DFT results

crystal; space group; system; functional; remark; result
Nb2CN; Imm2; (100)-oriented surface, 4.5 Å film; GGA-PBE; -; vacuum work function 3.92 eV
PtRhO4; Cmmm; point defect Bi_Rh, 1 in 4; GGA-PBEsol; doubtful; energy of substitution 0.28 eV
rhombohedral lanthanum gallate; R-3c; -; GGA-PBE; -; "second-order elastic constant C44 64.86 GPa; ν_VRH 0.297; vL (polycrystal) 6.112 km/s; transverse acoustic velocity vT in polycrystalline form 3.282 km/s; elastic Debye temperature θD 474.1 K"
Sn2Cu3Co3; Pmm2; -; GGA-PBEsol; -; ΔHf 0.04 eV per atom
SnGeSe4; P2/m; point defect P_Se (next to 2 Ge and 1 Sn), 1 in 16; PET-OMAD-S (machine-learned potential); doubtful: it includes the strain energy of another functional's geometry; energy of substitution 1.50 eV
Al3P2As; Imm2; (010) surface, 11.8 Å film; GGA-PBE; -; "mean nearest-neighbor separation 2.375 Å; film thickness (nucleus to nucleus) 10.24 Å; minimum distance between any two atoms 2.341 Å"
HfTi3O8; P3m1; -; GGA-PBE; -; "unit-cell edge length a 6.035 Å; lattice parameter c 9.876 Å; mass per unit volume 2.399 g/cm^3; mean nearest-neighbor separation 1.824 Å; average distance from Ti to its 4 nearest neighbors 1.820 Å"
zinc metagermanate ilmenite; -; (11-20)-oriented surface, 7.5 Å film; r²SCAN+D3(BJ); -; electron affinity 4.87 eV